First-principles data

| compound | symmetry | method | energy of mixing from NiB and CoB in the Cmcm structure [meV/atom] |
|---|---|---|---|
| CoNiB<sub>2</sub> | Pm, No. 6 | RPA@r2SCAN | -0.939 |